compound; theory; minimum interfacial distance [Å]; interface dipole potential [eV]
fcc gold(100) on a rutile cobalt(II) fluoride (110) substrate; r²SCAN+rVV10; 2.47; -0.525